Simulation summary

orthorhombic VOsSi in Pnma, orthorhombic
functional: r²SCAN
largest atom-resolved magnetic moment: 1.24 μB
magnetization: 0.00 T
magnitude of the spin polarization at the Fermi level: 0.00 %
energy of the lowest non-ferromagnetic order relative to the ferromagnetic state: -44 meV per magnetic atom

trigonal Zn3AlAs3 in P3m1, trigonal
functional: r²SCAN+rVV10
net spin moment: 0.00 μB per atom